Calculated properties

Within PBEsol+D3(BJ), an isolated sheet of Janus SnSSe (2 ML) (remark: doubtful) is found to have an E_vac − E_CBM of 4.98 eV. Sn3Si8Ge [P31m] was studied in r2SCAN, where its ρ_calc equals 3.816 g/cm³, its mean distance to the closest neighbouring atom equals 2.429 angstrom, its cell length a equals 6.996 angstrom, its cell length c equals 6.709 angstrom, its avg. distance from Ge to its 4 NNs equals 2.468 angstrom and its avg. distance from Si to its 4 NNs equals 2.470 angstrom. Within PBE, the neutral point defect Va(Ga) (site 3 of 3) in Al5Ga3As4Sb4 [P3m1] (simulation box of 48 atoms) (remark: doubtful: the moment doesn't fit the electron count, so bands are partly filled on this k-mesh) is found to have a computed E_gap (HOMO-LUMO) of 0.000 eV. Within PBEsol, the (110) surface of IrCoCdSi [P4mm] (6.0 Å film) is found to have a γ_surf of 1.87 J m-2. The point defect In(Al) in Fe3Al (triiron aluminide) [Fm-3m] (sublattice concentration 1/8) was studied in r2SCAN (remark: doubtful: it includes the strain energy of another functional's geometry), where its substitution energy equals 1.47 eV. In4AsP3 [P-43m] was studied in GFN1-xTB (tight binding), where its highest zone-center phonon frequency of the computed cell equals 329.7 cm-1 and its InAs–InP mixing energy (F-43m endmembers as reference) equals -19.45 meV/atom. Sn3ZrS8 [R-3m] was studied in SevenNet-0+D3(BJ) (machine-learned potential), where its ΔE_f equals -0.81 eV per atom. Within PBE+D3(BJ), Si substituting for P in InVP2Br2 [P-6m2] (25% Si) is found to have a cell length a of 3.671 angstrom, a cell length c of 11.73 angstrom, an average of the 4 shortest interatomic distances from the doping site of 2.464 angstrom and a ΔV_atom/V_atom of -0.052 %.